Within r2SCAN+rVV10, the band of the rock of CH3 bonded to C (mixed with the rock of CH3 bonded to N; rock of CH2 bonded to C and N; the highest in wavenumber of 3 such; one mode per cell) at the reacting site after the step N-H* + Hf(NEtMe)4 → N-Hf(NEtMe)3* + HNEtMe on α-cristobalite SiO2(101) at a coverage of 4.9 NH2 nm⁻² (computational cell 1.6 nm² in area) (remark: such values missed their lab check in r2SCAN+rVV10; one of several forms of this termination; the product may have lower forms) is found to have a harmonic wavenumber of 1224 1/cm.